First-principles data

r²SCAN run on N on O's site in amorphous In-Ga-Zn oxide (In:Ga:Zn = 2:3:1), charge -1, as a nitride ion, with N bonded to Ga at 1.89 Å, In at 2.06 Å, Ga at 2.09 Å, Zn at 2.17 Å (remark: a learned potential made the glass) finished: highest harmonic wavenumber of the defect with the host atoms frozen = 682 cm-1, atoms-in-molecules (AIM) charge on that nitrogen atom = -1.60 e
RPBE run on fcc iridium in Fm-3m, He interstitial defect (He(i)), minimum-energy geometry along the jump path (remark: the same calculation in PBEsol missed its lab check) finished: algebraically smallest eigenvalue of P_ij, the elastic dipole tensor (positive if the crystal expands) = 11.6 eV, middle principal value of the elastic dipole tensor P_ij (positive = expands the crystal) = 16.3 eV, P_1 (elastic dipole principal values ordered P_1 ≥ P_2 ≥ P_3, positive for dilatation of the crystal) = 22.8 eV
rev-vdW-DF2//r²SCAN+rVV10 run on 2×1-reconstructed Si(100) with both atoms of each dimer terminated by one H apiece, reaction Si-H* + RuO4 → Si-(RuO4·H)*, simulation cell cross-section 1.18 nm² (remark: r2SCAN+rVV10 missed its lab check on barriers; a lower path may exist; a lower, reacted state exists; an electron probably moves on adsorption) finished: transition-state energy relative to the adsorbed state = 0.07 eV
r²SCAN run on Cl substituting for Co at the coincidence interface of B20 CoSi(001) with Ta-terminated WC-type TaN(0001), interfacial solute density of one atom per 1.54 nm², 8:21 surface cells in coincidence at 0°, TaN side strained by -0.5% and -1.5% (remark: not checked against measurements; an idealized interface, with no sites tried inside the TaN; the host has moments that may be an artifact; the interface was relaxed in a higher electronic state) finished: solute binding energy at the most stable site relative to a substitutional site in bulk CoSi, negative if bound = -3.30 eV